Computed values

According to r2SCAN+rVV10, one Kr atom in amorphous HfO2 (at one cell's lowest site, centred 1.68 Å from the nearest atom of the undisturbed glass, closest contact Kr to O 2.65 Å) (remark: not checked against measurements; a learned potential made the glass; bonds of the glass change) has a solution energy (relative to the free gas, negative if bound) of 2.26 eV and a zero-point energy correction to the solution energy of 0.03 eV.
According to optB86b-vdW on r2SCAN geometries, the point defect Ti_i in tungsten mononitride [Pm-3m] (remark: not checked against measurements) has a Ti defect formation energy (reference: elemental bulk Ti) of -2.72 eV.